Relaxed structures from a DFT study of interstitial H near the interface of ZrO2/SiO2 on Si(001)

They can include metastable forms and reference structures, such as a clean host or a free molecule. Learned potentials proposed many of the starting structures, and made any amorphous part.

A periodic cell (H5O130Si122Zr33, net moment 1 μB), relaxed in r2SCAN:
290
Lattice="10.8885 0 0 0 10.8885 0 1.0815 -0.3679 38.1182" pbc="T T T"
O 2.867 2.739 0.157
O 8.331 8.12 0.216
Si 4.046 3.866 0.296
Si 9.468 9.283 0.285
Si 1.604 1.743 0.431
Si 2.013 7.058 0.4
Si 4.116 9.393 0.429
Si 7.21 6.982 0.514
Si 7.525 1.808 0.582
Si 9.198 3.589 0.618
Si 2.841 0.061 1.623
Si 0.255 8.163 1.56
Si 8.496 0.034 1.735
Si 5.689 2.793 1.664
Si 3.045 5.472 1.736
Si 8.324 5.395 1.809
Si 5.647 8.208 1.76
Si 0.117 2.776 1.869
Si 4.288 1.388 2.987
Si 9.8 6.805 3.011
Si 1.547 9.543 3.013
Si 1.578 4.168 3.087
Si 4.359 6.814 3.144
Si 7.049 9.584 3.065
Si 9.801 1.306 3.211
Si 6.944 4.113 3.172
Si 5.645 0.04 4.4
Si 2.948 2.748 4.391
Si 2.93 8.2 4.4
Si 8.421 8.177 4.385
Si 0.276 -0.04 4.508
Si 8.367 2.717 4.456
Si 0.232 5.502 4.455
Si 5.665 5.478 4.548
Si 1.626 1.382 5.805
Si 7 1.374 5.798
Si 4.272 4.091 5.816
Si 9.752 4.102 5.79
Si 7.077 6.846 5.82
Si 1.587 6.857 5.798
Si 9.755 9.509 5.81
Si 4.303 9.553 5.779
Si 8.383 0.008 7.129
Si 0.234 2.739 7.147
Si 2.931 5.483 7.149
Si 2.971 0.027 7.177
Si 5.659 2.742 7.155
Si 8.413 5.46 7.18
Si 0.226 8.171 7.18
Si 5.681 8.201 7.153
Si 4.336 1.39 8.538
Si 9.737 1.372 8.494
Si 1.584 4.126 8.506
Si 7.023 4.092 8.519
Si 4.316 6.817 8.51
Si 1.591 9.538 8.52
Si 7.05 9.556 8.518
Si 9.766 6.819 8.553
Si 11.078 -0.008 9.849
Si 5.718 0.037 9.88
Si 8.373 2.718 9.877
Si 2.978 2.796 9.851
Si 5.672 5.456 9.883
Si 11.121 5.453 9.899
Si 2.973 8.186 9.877
Si 8.389 8.187 9.895
Si 1.586 1.396 11.091
Si 9.714 4.098 11.22
Si 1.607 6.822 11.239
Si 7.016 6.824 11.245
Si 4.383 9.545 11.209
Si 7.046 1.367 11.307
Si 4.342 4.111 11.293
Si 9.726 9.548 11.285
Si 2.998 0.098 12.407
Si 11.097 2.675 12.462
Si 2.989 5.515 12.629
Si 8.367 5.471 12.603
Si 5.71 8.197 12.648
Si 11.13 8.181 12.592
Si 8.347 -0.029 12.717
Si 5.7 2.736 12.685
Si 1.696 9.619 13.74
Si 1.569 4.043 13.765
Si 9.802 1.346 13.938
Si 4.302 1.31 13.953
Si 9.759 6.831 13.96
Si 7.041 4.125 14.058
Si 4.28 6.929 14.054
Si 7.026 9.491 14.186
Si 0.566 0.187 15.149
Si 2.65 2.493 15.116
Si 10.969 5.203 15.102
Si 8.762 2.981 15.227
Si 3.292 8.773 15.223
Si 5.875 5.78 15.32
Si 5.11 10.399 15.268
Si 8.267 7.857 15.497
O 1.58 1.373 15.652
O 9.875 4.105 15.705
O 7.085 6.772 15.791
H 0.871 5.838 16.18
O 3.118 3.241 16.485
O 11.165 10.211 16.516
O 8.239 2.207 16.569
H 5.375 -0.053 16.669
O 5.115 5.423 16.72
O 2.471 8.627 16.67
O 8.928 8.11 16.987
Si 1.275 9.373 17.5
O 6.53 3.602 17.889
Si 2.636 3.416 18.013
O 10.095 5.957 18.017
Si 7.919 2.775 18.052
O 1.121 4.025 18.091
Si 5.368 4.698 18.131
Si 9.807 7.538 18.238
O 11.235 8.303 18.272
O 9.283 3.537 18.531
O 1.988 10.354 18.569
O 3.882 4.256 18.671
Si 10.56 4.548 18.681
O 2.713 2.016 18.818
O 7.52 1.61 19.062
O 6.015 5.637 19.279
Si 2.023 0.743 19.547
O 9.029 7.739 19.667
O 11.403 1.242 19.892
O 6.643 10.237 20.093
O 10.814 4.788 20.254
Si 7.528 0.663 20.361
O 9.099 0.307 20.605
H 3.233 2.856 20.671
Si 6.455 5.271 20.796
O 2.831 0.451 20.902
Si 10.406 1.059 21.134
O 7.915 4.655 21.073
Si 9.204 8.037 21.263
Zr 5.917 8.84 21.312
O 5.392 4.209 21.425
O 3.135 3.039 21.62
O 6.337 6.692 21.561
O 10.395 9.013 21.568
O 7.044 1.382 21.722
O 3.285 5.767 21.679
O 10.08 2.468 21.937
Zr 9.789 4.538 21.875
Si 3.968 4.372 22.125
O 4.12 8.24 22.128
O 7.858 8.584 22.051
O 9.392 6.655 22.168
O 1.521 7.645 22.257
O 11.115 0.328 22.404
Si 2.987 7.138 22.497
O 5.028 10.568 22.618
Zr 3.19 0.886 22.822
Zr 11.532 9.221 23.19
O 11.32 4.852 23.286
Zr 7.549 6.659 23.365
O 2.51 9.929 23.437
Zr 6.506 0.891 23.563
O 1.711 2.066 23.649
O 4.849 2.035 23.698
O 3.76 4.413 23.757
O 6.441 4.99 23.882
Zr 10.488 1.606 24.022
O 8.842 4.899 23.991
O 8.461 2.018 24.101
O 3.285 7.039 24.154
O 5.865 7.545 24.211
Zr 4.496 9.172 24.16
Zr 1.814 3.942 24.471
O 10.669 -0.217 24.833
Zr 10.348 6.089 24.847
O 11.438 7.851 24.788
O 8.672 7.484 24.872
O 6.255 10.125 24.874
Zr 7.522 3.615 25.111
Zr 5.008 5.866 25.076
O 3.694 0.337 25.169
O 11.001 3.04 25.423
O 6.575 1.654 25.608
O 1.249 5.501 25.728
Zr 4.513 2.189 25.818
O 5.571 3.992 26.014
O 2.704 3.036 26.114
Zr 2.137 7.326 26.142
O 3.716 8.74 26.087
O 6.652 6.252 26.451
O 3.715 5.95 26.62
O 8.581 9.767 26.601
O 9.663 5.988 26.71
Zr 6.788 -0.214 26.804
Zr 8.237 7.596 26.89
Zr 10.504 10.404 26.897
O 1.47 0.762 27.012
O 7.958 3.726 27.038
O 1.281 9.115 27.004
Zr 3.037 10.44 27.006
O 9.917 1.435 27.207
Zr 0.92 2.692 27.362
O 4.723 0.845 27.459
O 6.444 8.851 27.674
Zr 6.47 4.896 28.021
O 9.963 7.946 28.118
O 1.918 6.898 28.218
O 7.251 1.101 28.306
O 10.348 3.928 28.354
O 2.201 3.789 28.521
Zr 8.853 2.476 28.551
O 4.88 3.642 28.576
Zr 3.346 5.478 28.664
O 7.972 6.192 28.708
Zr 9.909 5.879 28.9
O 5.189 6.398 28.989
O 2.814 9.656 28.999
O 10.607 10.332 29.028
Zr 0.831 8.52 29.132
Zr 5.584 1.84 29.359
O 0.873 1.874 29.528
Zr 5.755 8.346 29.542
O 7.264 3.445 29.571
O 5.391 10.506 29.857
O 3.69 1.496 30.034
O 11.024 6.969 30.276
Zr 2.331 2.966 30.406
O 9.225 1.855 30.462
O 7.373 8.234 30.549
O 2.897 5.108 30.57
Zr 3.556 10.348 30.691
Zr 10.863 0.482 30.763
O 9.521 4.66 30.935
O 0.972 9.382 31.049
O 4.412 8.476 31.087
O 5.819 2.487 31.429
Zr 7.895 3.242 31.585
O 1.928 0.896 31.801
O 1.027 3.699 31.868
Si 7.684 8.419 32.125
Si 10.551 4.522 32.161
O 3.491 3.376 32.279
O 7.047 4.944 32.263
Zr 11.153 7.909 32.336
O 9.152 7.875 32.395
O 9.85 0.053 32.468
O 2.399 7.223 32.459
O 7.416 9.959 32.52
Si 4.82 2.589 32.713
Zr 2.505 5.19 32.675
O 7.801 1.707 32.836
O 11.201 5.845 32.812
O 6.494 7.591 32.948
O 3.157 9.846 32.9
Si 8.383 0.237 33.125
O 4.246 1.111 33.096
Si 2.724 0.492 33.185
O 4.719 5.943 33.19
Zr 4.061 7.978 33.178
O 9.748 3.614 33.281
Si 6.366 5.944 33.299
O 5.442 3.305 34.043
O 11.184 8.738 34.144
O 1.906 0.796 34.511
O 2.396 5.216 34.64
O 7.189 5.839 34.704
O 8.252 0.067 34.75
Si 9.975 3.452 34.934
O 3.39 7.627 35.036
O 11.5 2.897 35.279
O 9.242 7.481 35.444
O 8.782 2.517 35.461
O 3.48 2.551 35.528
O 9.633 4.923 35.502
Si 1.948 1.968 35.64
Si 5.11 2.799 35.572
Si 10.735 8.156 35.575
O 6.194 1.571 35.732
Si 8.479 6.069 35.676
Si 2.414 6.468 35.662
Si 7.808 1.247 35.762
O 11.8 7.001 35.957
O 5.441 3.815 36.809
O 10.791 9.248 36.807
O 1.866 1.275 37.105
O 2.853 5.893 37.119
O 7.854 6.009 37.176
O 8.163 0.783 37.26
H 5.846 9.593 37.335
H 10.771 3.646 37.411
O 4.117 7.886 38.074

A periodic cell (H5O130Si122Zr33, net moment 1 μB), relaxed in r2SCAN:
290
Lattice="10.8885 0 0 0 10.8885 0 1.0815 -0.3679 38.1182" pbc="T T T"
O 2.862 2.757 0.16
O 8.322 8.139 0.223
Si 4.04 3.883 0.296
Si 9.462 9.298 0.291
Si 1.599 1.76 0.428
Si 2.004 7.07 0.404
Si 4.107 9.407 0.437
Si 7.203 6.997 0.514
Si 7.516 1.824 0.584
Si 9.189 3.602 0.623
Si 2.83 0.076 1.628
Si 0.245 8.174 1.566
Si 8.485 0.047 1.739
Si 5.679 2.807 1.667
Si 3.036 5.484 1.741
Si 8.312 5.409 1.812
Si 5.637 8.218 1.765
Si 0.109 2.786 1.871
Si 4.277 1.401 2.991
Si 9.787 6.817 3.017
Si 1.536 9.556 3.018
Si 1.567 4.178 3.091
Si 7.037 9.596 3.069
Si 9.79 1.319 3.215
Si 6.932 4.126 3.175
Si 4.347 6.825 3.151
Si 5.631 0.05 4.404
Si 2.934 2.758 4.397
Si 2.916 8.211 4.406
Si 8.407 8.187 4.391
Si 0.261 -0.03 4.514
Si 8.353 2.73 4.459
Si 0.218 5.511 4.459
Si 5.651 5.486 4.555
Si 1.612 1.391 5.811
Si 6.985 1.385 5.802
Si 4.258 4.099 5.824
Si 9.737 4.113 5.796
Si 1.572 6.866 5.803
Si 7.062 6.856 5.827
Si 9.739 9.518 5.818
Si 4.288 9.564 5.785
Si 8.365 0.019 7.134
Si 2.954 0.035 7.186
Si 0.217 2.748 7.153
Si 5.641 2.747 7.165
Si 2.914 5.491 7.154
Si 8.397 5.469 7.188
Si 0.209 8.179 7.188
Si 5.664 8.209 7.159
Si 9.721 1.379 8.5
Si 1.567 4.132 8.512
Si 7.005 4.1 8.525
Si 4.296 6.827 8.516
Si 1.573 9.545 8.529
Si 7.029 9.568 8.523
Si 4.318 1.394 8.552
Si 9.749 6.825 8.565
Si 5.694 0.032 9.899
Si 11.059 0 9.858
Si 8.353 2.722 9.881
Si 2.955 2.8 9.861
Si 5.649 5.463 9.886
Si 11.107 5.458 9.91
Si 2.952 8.193 9.889
Si 8.369 8.202 9.897
Si 1.567 1.398 11.107
Si 9.7 4.096 11.223
Si 6.988 6.843 11.239
Si 4.354 9.543 11.238
Si 7.028 1.369 11.312
Si 4.315 4.121 11.298
Si 1.59 6.83 11.255
Si 9.707 9.556 11.294
Si 2.968 0.099 12.439
Si 11.073 2.672 12.479
Si 2.97 5.522 12.65
Si 8.351 5.494 12.573
Si 11.108 8.19 12.605
Si 8.328 -0.026 12.729
Si 5.671 2.737 12.676
Si 5.676 8.18 12.677
Si 1.543 4.052 13.773
Si 1.668 9.614 13.78
Si 4.28 1.325 13.971
Si 9.784 1.336 13.964
Si 7.021 4.154 14.001
Si 9.726 6.837 13.958
Si 4.259 6.909 14.115
Si 6.996 9.491 14.19
Si 2.626 2.512 15.131
Si 10.94 5.215 15.102
Si 0.548 0.18 15.203
Si 8.721 3.021 15.167
Si 3.274 8.777 15.262
Si 5.09 10.408 15.278
Si 5.87 5.735 15.362
Si 8.226 7.855 15.493
O 1.56 1.383 15.647
O 9.838 4.116 15.694
O 7.051 6.767 15.822
H 0.826 5.855 16.188
O 8.076 2.297 16.48
O 3.062 3.259 16.506
O 11.19 10.246 16.604
H 5.366 -0.049 16.679
O 2.481 8.651 16.725
O 5.209 5.253 16.773
O 8.899 8.131 16.974
Si 1.277 9.362 17.578
Si 7.876 2.702 18.023
Si 2.539 3.37 18.035
O 9.988 5.934 18.005
O 1.039 4.028 18.07
O 6.416 3.391 18.175
Si 5.302 4.572 18.224
Si 9.764 7.526 18.218
O 11.212 8.246 18.258
O 9.213 3.492 18.5
O 2.498 1.927 18.729
O 3.794 4.184 18.709
Si 10.479 4.527 18.662
O 1.968 10.256 18.733
O 7.693 1.337 18.856
O 5.924 5.546 19.365
Si 1.947 0.717 19.641
O 8.974 7.763 19.642
O 11.262 1.052 19.97
O 6.583 10.102 20.012
Si 7.452 0.554 20.216
O 10.723 4.758 20.231
O 8.892 0.266 20.882
Si 6.411 5.157 20.87
O 2.799 0.57 20.992
O 7.85 4.491 21.124
Si 10.301 0.982 21.246
Si 9.219 7.996 21.239
H 6.267 2.311 21.273
Zr 5.98 8.745 21.343
O 6.745 1.475 21.421
O 5.336 4.059 21.502
O 10.435 8.931 21.54
O 6.37 6.613 21.586
O 3.367 5.71 21.798
Zr 9.792 4.469 21.903
O 10.067 2.429 21.982
O 4.131 8.214 21.977
O 9.337 6.593 22.098
O 7.876 8.576 22.054
O 2.87 3.12 22.242
O 1.552 7.591 22.244
Si 3.952 4.296 22.32
O 10.939 0.23 22.521
Si 3.031 7.128 22.484
O 5.503 10.226 22.627
Zr 3.137 1.05 22.942
O 11.344 4.823 23.226
Zr 0.684 9.166 23.192
Zr 7.619 6.634 23.413
O 2.558 9.899 23.364
O 5.049 1.94 23.542
Zr 6.635 0.789 23.687
O 1.512 1.792 23.849
O 6.489 5.008 23.929
O 8.379 1.947 23.991
O 3.935 4.49 23.983
O 8.881 4.859 24.009
O 3.361 7.156 24.145
O 5.905 7.615 24.114
Zr 10.409 1.489 24.185
Zr 4.427 9.181 24.194
Zr 1.873 3.771 24.298
O 11.476 7.795 24.771
Zr 10.455 5.978 24.87
O 8.753 7.456 24.87
O 10.629 10.535 24.902
O 6.19 10.138 25.011
O 3.705 0.351 25.057
Zr 7.514 3.604 25.13
Zr 5.055 5.941 25.113
O 10.94 3.129 25.387
O 6.584 1.662 25.612
O 1.409 5.466 25.608
Zr 4.476 2.278 25.652
O 2.652 3.037 26.102
O 5.622 4.037 26.087
O 3.72 8.789 26.108
Zr 2.149 7.318 26.151
O 6.71 6.299 26.439
O 8.522 9.797 26.628
O 9.793 6.017 26.745
O 3.788 6.051 26.665
Zr 6.689 -0.22 26.923
Zr 8.287 7.629 26.885
O 1.42 0.787 26.984
O 8.012 3.76 27.023
O 1.286 9.13 27.002
Zr 10.459 10.36 26.958
Zr 3.017 10.52 26.98
O 9.876 1.446 27.114
Zr 0.923 2.745 27.303
O 4.696 0.886 27.412
O 6.458 8.808 27.707
Zr 6.5 4.927 28.02
O 9.985 8.046 28.092
O 1.883 6.88 28.212
O 7.244 1.145 28.331
O 10.364 3.939 28.36
Zr 8.879 2.48 28.534
O 2.208 3.817 28.507
O 4.878 3.72 28.627
Zr 3.37 5.488 28.669
O 8.027 6.228 28.681
Zr 9.957 5.899 28.891
O 5.228 6.403 29.016
O 2.805 9.709 28.971
Zr 0.865 8.554 29.131
O 10.614 10.373 29.065
Zr 5.566 1.907 29.33
O 0.875 1.902 29.521
O 7.294 3.489 29.542
Zr 5.781 8.337 29.569
O 5.39 10.508 29.799
O 3.698 1.524 30.029
O 11.022 7.023 30.275
Zr 2.328 2.995 30.39
O 9.236 1.886 30.457
O 2.876 5.155 30.566
O 7.409 8.249 30.565
Zr 3.569 10.368 30.668
Zr 10.886 0.523 30.782
O 9.543 4.689 30.931
O 4.41 8.498 31.084
O 1.014 9.414 31.055
O 5.835 2.522 31.409
Zr 7.911 3.273 31.565
O 1.948 0.929 31.798
O 1.04 3.717 31.875
Si 7.707 8.448 32.139
Si 10.567 4.549 32.162
O 3.513 3.416 32.255
O 7.059 4.974 32.252
Zr 11.173 7.944 32.338
O 9.173 7.91 32.424
O 9.862 0.089 32.477
O 2.411 7.255 32.471
O 7.428 9.992 32.517
Si 4.839 2.629 32.697
Zr 2.52 5.219 32.672
O 7.81 1.744 32.828
O 11.22 5.875 32.803
O 3.188 9.882 32.899
O 6.508 7.622 32.955
Si 8.39 0.274 33.123
O 4.266 1.154 33.091
Si 2.749 0.526 33.178
O 4.732 5.974 33.184
Zr 4.072 8.01 33.187
O 9.759 3.646 33.282
Si 6.379 5.971 33.293
O 5.449 3.343 34.035
O 11.202 8.766 34.152
O 1.924 0.826 34.501
O 2.406 5.24 34.639
O 8.254 0.1 34.747
O 7.203 5.859 34.699
Si 9.983 3.479 34.933
O 3.402 7.648 35.044
O 11.507 2.921 35.278
O 9.252 7.505 35.448
O 8.789 2.546 35.462
O 3.486 2.582 35.526
O 9.646 4.95 35.506
Si 1.957 1.993 35.635
Si 5.114 2.832 35.563
Si 10.745 8.18 35.577
O 6.198 1.605 35.725
Si 8.488 6.093 35.675
Si 2.422 6.488 35.664
Si 7.811 1.279 35.759
O 11.809 7.024 35.96
O 5.439 3.838 36.811
O 10.794 9.267 36.816
O 1.87 1.295 37.098
O 2.853 5.907 37.121
O 7.855 6.03 37.172
O 8.159 0.808 37.258
H 5.838 9.606 37.343
H 10.762 3.657 37.415
O 4.106 7.901 38.083

A periodic cell (H5O130Si122Zr33, charge -1), relaxed in r2SCAN:
290
Lattice="10.8885 0 0 0 10.8885 0 1.0815 -0.3679 38.1182" pbc="T T T"
O 2.881 2.739 0.187
O 8.343 8.122 0.249
Si 4.054 3.873 0.302
Si 9.476 9.288 0.294
Si 1.613 1.746 0.438
Si 2.019 7.057 0.4
Si 4.129 9.392 0.436
Si 7.216 6.985 0.524
Si 7.529 1.811 0.585
Si 9.208 3.586 0.626
Si 2.851 0.059 1.626
Si 0.265 8.162 1.563
Si 8.502 0.035 1.74
Si 5.698 2.797 1.671
Si 3.05 5.472 1.742
Si 8.331 5.391 1.814
Si 5.655 8.207 1.773
Si 0.124 2.772 1.88
Si 4.3 1.382 2.988
Si 9.812 6.799 3.012
Si 1.56 9.536 3.016
Si 1.589 4.162 3.091
Si 4.367 6.807 3.149
Si 7.061 9.581 3.071
Si 9.81 1.299 3.216
Si 6.956 4.107 3.179
Si 5.655 0.031 4.402
Si 2.957 2.738 4.39
Si 2.939 8.191 4.405
Si 8.433 8.168 4.385
Si 8.377 2.708 4.46
Si 0.241 5.492 4.457
Si 0.286 10.837 4.509
Si 5.674 5.469 4.551
Si 1.639 1.368 5.802
Si 7.012 1.36 5.8
Si 4.283 4.077 5.815
Si 9.766 4.088 5.792
Si 1.6 6.842 5.799
Si 7.09 6.833 5.819
Si 4.316 9.54 5.78
Si 9.768 9.494 5.81
Si 8.395 -0.011 7.128
Si 0.247 2.72 7.146
Si 2.944 5.465 7.148
Si 2.981 0.011 7.174
Si 5.667 2.725 7.152
Si 8.424 5.444 7.177
Si 0.237 8.153 7.179
Si 5.695 8.184 7.152
Si 9.752 1.349 8.491
Si 4.35 1.368 8.535
Si 1.601 4.101 8.502
Si 7.032 4.074 8.511
Si 4.332 6.797 8.507
Si 1.605 9.517 8.514
Si 7.065 9.532 8.518
Si 9.78 6.796 8.55
Si 11.091 -0.036 9.845
Si 2.993 2.77 9.849
Si 5.729 0.01 9.876
Si 8.379 2.694 9.862
Si 5.687 5.434 9.881
Si 11.136 5.426 9.891
Si 2.988 8.165 9.869
Si 8.404 8.159 9.894
Si 1.603 1.362 11.084
Si 9.722 4.069 11.2
Si 1.625 6.798 11.225
Si 7.033 6.795 11.248
Si 4.397 9.518 11.208
Si 7.062 1.339 11.296
Si 4.358 4.085 11.288
Si 9.743 9.515 11.283
Si 3.009 0.064 12.411
Si 11.094 2.635 12.433
Si 8.393 5.437 12.597
Si 3.002 5.492 12.616
Si 11.152 8.145 12.587
Si 5.724 8.169 12.648
Si 8.361 -0.061 12.705
Si 5.717 2.704 12.673
Si 1.56 4.016 13.711
Si 1.72 9.569 13.746
Si 4.317 1.283 13.946
Si 9.829 1.292 13.923
Si 7.079 4.073 14.041
Si 9.788 6.793 13.959
Si 4.301 6.892 14.052
Si 7.048 9.464 14.182
Si 2.637 2.474 15.057
Si 10.985 5.15 15.1
Si 0.587 0.129 15.157
Si 8.789 2.912 15.221
Si 3.321 8.738 15.236
Si 5.922 5.734 15.281
Si 5.132 10.374 15.263
Si 8.304 7.831 15.492
O 1.593 1.337 15.6
O 9.892 4.047 15.69
O 7.117 6.745 15.738
H 0.888 5.769 16.186
O 3.029 3.307 16.384
O 8.289 2.096 16.543
O 11.214 10.184 16.546
H 5.399 -0.075 16.662
O 5.2 5.352 16.678
O 2.514 8.607 16.686
O 8.945 8.059 16.988
Si 1.306 9.322 17.539
O 6.606 3.503 17.849
Si 7.961 2.639 18.044
Si 2.641 3.354 17.955
O 10.063 5.883 18.035
O 1.142 4.006 18.133
Si 5.447 4.601 18.081
O 11.263 8.206 18.238
Si 9.816 7.474 18.25
O 9.317 3.412 18.516
O 3.974 4.1 18.527
O 2.677 1.878 18.582
Si 10.554 4.475 18.71
O 1.988 10.247 18.666
O 7.529 1.442 19.011
O 6.056 5.559 19.234
Si 2.076 0.727 19.54
O 9.054 7.747 19.672
O 0.57 1.221 19.916
O 6.647 10.036 20.041
Si 7.56 0.476 20.313
H 2.647 4.595 20.264
O 10.714 4.719 20.283
O 9.158 0.18 20.521
Si 6.323 5.154 20.803
O 2.964 0.524 20.861
Si 10.422 0.98 21.122
O 5.054 4.218 21.211
O 7.726 4.442 21.168
Si 9.163 7.974 21.291
Si 3.45 4.311 21.441
Zr 5.894 8.754 21.386
O 6.336 6.599 21.542
O 7.096 1.166 21.687
O 10.329 8.93 21.715
O 4.048 8.023 21.806
O 10.025 2.364 21.926
Zr 9.672 4.421 21.906
O 9.27 6.543 22.094
O 7.804 8.54 22.067
O 2.826 3.057 22.225
O 1.485 7.598 22.344
O 11.16 0.282 22.391
O 3.153 5.56 22.444
Si 2.967 7.146 22.618
O 5.31 10.221 22.657
Zr 3.138 0.988 22.812
O 11.254 4.763 23.204
Zr 0.672 9.219 23.253
Zr 7.518 6.581 23.4
O 2.604 9.894 23.389
O 4.896 1.888 23.541
Zr 6.593 0.837 23.592
O 1.66 1.814 23.9
O 6.436 4.929 23.983
O 8.841 4.868 24.009
Zr 10.478 1.564 24.063
O 8.44 1.981 24.105
O 5.83 7.58 24.089
Zr 1.914 3.875 24.247
O 3.327 7.291 24.262
Zr 4.441 9.227 24.354
O 3.898 4.199 24.519
Zr 10.43 6.031 24.809
O 8.691 7.454 24.825
O 11.422 7.873 24.844
O 10.64 10.624 24.848
O 6.253 10.152 24.977
Zr 4.978 5.838 25.133
O 3.728 0.365 25.179
Zr 7.572 3.606 25.196
O 10.965 3.116 25.358
O 1.403 5.517 25.532
O 6.518 1.734 25.568
Zr 4.474 2.435 25.608
O 2.598 2.899 26.151
Zr 2.125 7.374 26.2
O 5.68 4.037 26.272
O 3.722 8.848 26.254
O 6.669 6.329 26.453
O 8.534 9.828 26.595
O 9.78 6.038 26.688
O 3.755 6.106 26.723
Zr 8.264 7.646 26.84
Zr 6.73 -0.145 26.881
Zr 10.467 10.401 26.939
O 1.285 9.172 27.04
Zr 3.046 10.619 27.047
O 1.378 0.774 27.072
O 8.052 3.797 27.09
O 9.872 1.476 27.177
Zr 0.899 2.746 27.283
O 4.718 0.988 27.488
O 6.459 8.901 27.71
Zr 6.494 4.966 28.069
O 9.977 8.06 28.061
O 1.798 6.867 28.23
O 7.255 1.183 28.333
O 10.377 3.985 28.378
O 2.193 3.834 28.513
Zr 8.892 2.523 28.579
O 4.846 3.79 28.74
Zr 3.355 5.508 28.694
O 8.04 6.266 28.669
Zr 9.973 5.946 28.844
O 5.213 6.461 29.042
O 2.789 9.716 29.033
Zr 0.836 8.591 29.14
O 10.575 10.384 29.073
Zr 5.548 1.928 29.324
O 11.726 1.926 29.565
O 7.275 3.503 29.578
Zr 5.773 8.394 29.559
O 5.381 10.544 29.848
O 3.674 1.542 30.056
O 10.97 7.063 30.292
Zr 2.309 3.015 30.386
O 9.204 1.888 30.508
O 2.818 5.194 30.588
O 7.389 8.266 30.58
Zr 3.563 10.394 30.705
Zr 10.859 0.53 30.796
O 9.517 4.676 30.961
O 4.42 8.523 31.118
O 0.971 9.432 31.08
O 5.827 2.512 31.44
Zr 7.888 3.274 31.588
O 1.924 0.931 31.829
O 1.029 3.718 31.904
Si 10.55 4.545 32.178
Si 7.68 8.464 32.153
O 3.507 3.441 32.257
O 7.044 4.983 32.281
Zr 11.139 7.947 32.33
O 9.845 0.092 32.508
O 2.388 7.269 32.484
O 9.141 7.926 32.46
O 7.401 10.008 32.537
Si 4.819 2.639 32.707
Zr 2.494 5.229 32.673
O 11.197 5.879 32.813
O 7.797 1.758 32.886
O 3.173 9.891 32.937
O 6.49 7.634 32.979
Si 8.373 0.282 33.142
O 4.234 1.175 33.127
Si 2.723 0.533 33.202
O 4.716 5.983 33.208
Zr 4.056 8.018 33.182
O 9.758 3.645 33.317
Si 6.362 5.984 33.31
O 5.43 3.348 34.054
O 11.196 8.759 34.165
O 1.904 0.828 34.533
O 2.382 5.239 34.653
O 7.188 5.87 34.721
O 8.245 0.09 34.771
Si 9.977 3.48 34.956
O 3.391 7.655 35.063
O 11.5 2.926 35.322
O 8.792 2.542 35.505
O 9.633 4.947 35.54
O 9.247 7.505 35.478
O 3.478 2.584 35.564
Si 5.107 2.832 35.572
Si 10.744 8.175 35.583
O 6.192 1.607 35.748
Si 1.948 1.996 35.657
Si 8.478 6.094 35.686
Si 2.416 6.491 35.666
Si 7.805 1.275 35.771
O 11.805 7.026 35.998
O 5.44 3.837 36.825
O 10.79 9.268 36.826
O 1.87 1.29 37.123
O 2.858 5.897 37.125
O 7.847 6.03 37.191
O 8.147 0.794 37.273
H 5.864 9.589 37.345
H 10.793 3.653 37.43
O 4.132 7.883 38.093
